Crystal, Space group, System, Functional, Remark, Result
diamond cubic Si, Fd-3m, "Sb on Si's site next to a vacancy of Si, charge 0, spin 1/2, about Cs symmetry, nucleus: Si with 4 Si at 2.35 to 2.36 Å, 3.83 Å from the atom with the most spin, mean of 2 alike", r2SCAN on HSE06 geometries, the ground state is unsure; the isotropic part lacks core polarization, ²⁹Si isotropic hf coupling (A_xx + A_yy + A_zz)/3 -28.5 MHz; axial spin-dipolar term b of the ²⁹Si A-tensor (A∥ = a_iso + 2b) -4.62 MHz
reaction [WO(C2O4)(OH)2(H2O)](aq) ⇌ [WO2(C2O4)(OH)(H2O)]⁻(aq) + H⁺(aq), -, "ligand, in any protonation state: oxalate", PBE0-D3(BJ)/SMD//B3LYP-D4 with no outer waters and a literature proton hydration energy, the same calculation in ωB97M-V/SMD missed its lab check; the method's mean absolute error on like measurements is 4.1 log units, acid dissociation exponent at 25 °C -3.7
amorphous HfO2 with 6.7 OH/nm², -, "reaction O-H* + HfCl4 → O-HfCl3* + HCl, 1.19 nm² cell, gas at 10 Pa", transition-state theory on ωB97M-V//r2SCAN+rVV10, r2SCAN+rVV10 missed its lab check on sticking probabilities; one patch of a glass that a learned potential made, "log10(net TOF / s⁻¹) at 150 °C, without competing reactions -3.0; log10(net TOF / s⁻¹) at 250 °C, without competing reactions 0.0; log10(net TOF / s⁻¹) at 350 °C, without competing reactions 2.0; log10(net TOF / s⁻¹) at 450 °C, without competing reactions 3.3"
scission of surface-bound CH2CCHCCH into surface-bound CH2CCHC and CH on the Ni/Si termination of NiSi(111), -, -, RPBE//rev-vdW-DF2, the saddle has no imaginary mode on a rigid slab; a much lower path may exist, transition-state energy relative to the adsorbed reactant 2.25 eV; transition-state energy relative to the gas-phase reactant -0.86 eV
gas-phase dissociation W(CO)5(NCMe) → W(CO)5 + MeCN, -, NCMe: acetonitrile, PBE0-D3(BJ)//ωB97X-D3(BJ), not checked against measurements, 0 K bond dissociation energy 1.55 eV
"Al0.75Sc0.25N (wurtzite), Ga content 8.33% of cation sites", -, "(0001) film at -2% biaxial strain, one quasi-random Al32Sc12Ga4N48 cell, lowest unconstrained path found for polarization reversal in 48 formula units", r2SCAN, not checked against measurements, ΔE_sw (switching barrier) 81.4 meV per formula unit
amorphous Al2O3 with 7.2 OH per nm², -, "O atom (bonded to C, and to Al of the surface) of intact adsorbed MeCHO, coverage 0.90 per nm²", r2SCAN on r2SCAN+rVV10 geometries, "one small patch, and a learned potential made the glass; the surface is metastable, as it has a lower form; at best metastable, as a reacted form is lower", ground-state Bader charge of O -1.24 e
gas-phase dissociative electron attachment e⁻ + WCp(CO)2 → W(CO)2 + Cp⁻, -, -, r2SCAN-D4//ωB97X-D3(BJ), not checked against measurements; a ground state's spin is unsure, thermochemical threshold E_th(0 K) 2.94 eV
boron nitride, F-43m, "C_N at the ISF on the (111) plane, charge -1", r2SCAN, -, "QTAIM charge of C in the site adjacent to the fault plane -2.63 e; distance between carbon and its closest atom, for C on the site nearest the fault plane 1.553 Å; Bader charge of C far from the fault -2.64 e; shortest interatomic distance to C at a site far from the fault 1.55 Å"
c-boron arsenide, -, "Mo(B) defect, charge -1, no free-carrier scattering, 1e20 defects/cm³", r2SCAN + T-matrix and Boltzmann transport, this method missed its lab check on dopants that give free carriers, relative decrease in lattice thermal conductivity κ_L at 300 K 91 %; excess thermal resistivity at 300 K 7.0 m K/kW
rock salt GaN with Mg on 25% of the cation sites and Ti on 25% of the cation sites, -, "stress-free, one quasi-random Ga24Mg12Ti12N48 cell", r2SCAN, the same calculation in r2SCAN+rVV10 missed its lab check, ΔE relative to wurtzite 303.3 meV per formula unit
Cu2O(100) with 5.6 bridging OH per nm² (a model of copper's native oxide), -, "(cyclopentadienyl)trimethoxohafnium adsorbed, 1.43 nm² cell", optB88-vdW//r2SCAN+rVV10, not checked against measurements, "adsorption energy for molecular (undissociated) adsorption, negative if favourable -1.23 eV"
gas-phase ion-pair formation e⁻ + Nb(NtBu) → Nb⁻ + NtBu⁺ (rearranged) + e⁻, -, -, ωB97M-V//ωB97X-D3(BJ), "not checked against measurements; unsure, as CCSD(T) disagrees; an atom's spin-orbit lowering may be too small", thermochemical threshold E_th(0 K) 10.34 eV
amorphous InGaZnO4, -, "O atom (bonded to 2 In and 1 Zn; to 2 In and 2 Zn without the defect; 3.07 Å from the defect) at an O vacancy (charge 0; the missing O was bonded to 1 In, 1 Ga and 2 Zn; nearest metals Ga at 1.7 Å, Zn at 1.8 Å, Zn at 2.3 Å, In at 2.4 Å and Zn at 3.2 Å)", r2SCAN, such values missed their lab check; a learned potential made the glass, electric quadrupole coupling constant C_Q of the O-17 nucleus 4.81 MHz; asymmetry parameter η of the electric field gradient tensor 0.15
gas-phase dissociative ionization e⁻ + dmp → (CH3)2NCH2CH2CH + H⁺ + 2 e⁻, -, parent molecule: 3-dimethylaminopropyl radical, CCSD(T)//ωB97X-D3(BJ), not checked against measurements; a ground state's spin is unsure, thermochemical threshold E_th(0 K) 18.20 eV
S at the (11-21)[1-100] symmetric tilt grain boundary in hcp Ru, -, one solute atom per 0.84 nm², RPBE, the same calculation in r2SCAN missed its lab check, "minimum segregation energy over all sites, relative to a substitutional site in bulk Ru (negative if bound) -1.26 eV"
oxygen vacancy near the a-SiO2/a-InGaZnO4 interface (model 2), -, "3.4 Å into the amorphous InGaZnO4 from interface 2, at a site bonded to 1 Ga + 1 In + 1 Zn", HSE06, one site in one model; shallow levels aren't counted; includes a wider rearrangement of the stack; a lower structure may be missing, lowest-formation-energy charge state with the Fermi level at the valence band edge of amorphous InGaZnO4 2 e; most stable charge state when E_F lies at the CBM of a-InGaZnO4 0.00 e
tantalum hemicarbide, P-3m1, Al(Ta) defect, r2SCAN, -, Al magnetic moment 0.0 Bohr magnetons; V_rel -2.4 Å3; minimum Al-C distance 2.26 Å
cobalt monosilicide, P213, V(Co) defect, r2SCAN + transition-state theory with r2SCAN vibrations, this method missed its lab check on diffusion in compounds, "lg D of the migrating defect, D in cm² s⁻¹, 300 °C -29.6"
gaseous Rh(Me-amd)(CO)2, -, "name: dicarbonyl(N,N'-dimethylacetamidinato)rhodium", ωB97M-V//ωB97X-D3(BJ), not checked against measurements, vertical IE 7.59 eV; IP_ad 7.15 eV; adiabatic electron affinity (AEA) 0.26 eV; vertical detachment energy (VDE) of the anion 1.24 eV
a free-standing (0001) film of 2 cation layers cut from wurtzite (P63mc) AlN, -, "2×2 cell, with 3 × (OH⁻ added on the positive face and H⁺ added on the negative face) per 33 Å² cell, faces named by its polarization as cut", HSE06 on r2SCAN+rVV10 geometries, "not checked against measurements; the film left that phase as it relaxed, and what it became depends on the search; the phase may yet survive in DFT; rough, as the bare film leaves this phase", E(products) − E(reactants) per pair of charges put on the faces when the bare slab takes up H2O -2.045 eV
monoclinic HfO2(010) between W(110) electrodes, -, mean line of the regular W atoms inside the electrode in a stack, PBEsol on r2SCAN geometries, one small model of the interface, standard deviation of the initial-state W 4f core-level shift across atoms 0.02 eV
neutral S atom interacting with a neutral Cr atom in vacuum, -, "lowest electronic state found, head-on collision, by centre-of-mass energy", scalar-relativistic Hartree-Fock, not checked against measurements, distance of closest approach r_0 at E = 1 eV 1.813 Å; distance of closest approach r_0 at E = 3 eV 1.686 Å; distance of closest approach r_0 at E = 10 eV 1.469 Å; distance of closest approach r_0 at E = 30 eV 1.202 Å; distance of closest approach r_0 at E = 100 eV 0.919 Å; distance of closest approach r_0 at E = 300 eV 0.697 Å
"slab model of the tetragonal ZrO2 (101) surface (P42/nmc, free-standing, 3 cation layers)", -, "indexed on a 3.6 × 3.6 × 5.2 Å cell, in-plane lattice relaxed, with areas as cut, bare", HSE06 on r2SCAN+rVV10 geometries, "not checked against measurements; the film left that phase as it relaxed, and what it became depends on the search; the k-mesh can miss a band edge", mean ionization potential (IP) of the top and bottom surfaces 8.30 eV; EA (average of both surfaces) 2.83 eV; computed band gap (counting any surface states) 5.47 eV